Simulation summary

crystal	symmetry	system	method	result
Ag$_3$Rh$_3$Ni$_6$Al$_4$	Cm	-	vdW-DF2	DOS within ~0.4 eV of E$_F$ 0.844 states/eV per atom
TiW2Mn	P4/nmm	+1.2% biaxial strain in the (001) plane	DFT-r2SCAN	DOS within ~0.2 eV of E$_F$ 0.527 states/eV per atom; strain energy E$_s$ 5.727 meV per atom; average in-plane stress (tensile positive) 5.419 GPa
Sr$_4$SiGeO$_8$	Cmmm	-	HSE06+BSE	index of refraction n at a wavelength of 589 nm accounting for electron-hole attraction 2.004
NaLiGeTeO6	R3	-	DFT-r2SCAN	energy at which optical absorption first reaches 10 per micrometre 4.816 eV; 589 nm reflectivity 8.612 %; real refractive index (589 nm) 1.831; imaginary refractive index (589 nm) 0.000; real refractive index (193 nm) 1.720; imaginary refractive index (193 nm) 0.308